DFT results

Crystal	Space group	Case	Method	Remark	Mean electron mass [electron masses]
ordered CuIn$_{0.4}$Ga$_{0.5}$Al$_{0.1}$S$_2$	I$\bar{4}$, #82	carriers: electrons	HSE06 with spin-orbit coupling where it matters, over all directions	-	0.20
FeSi$_2$O$_6$	C2/c, #15	carriers: electrons	HSE06 with spin-orbit coupling where it matters, over all directions	without spin-orbit coupling	29.63
LiBaSr$_2$Sc$_2$GaAs$_2$O$_5$	I$\bar{4}$m2, #119	-	r2SCAN, without spin-orbit coupling, over all directions	-	0.43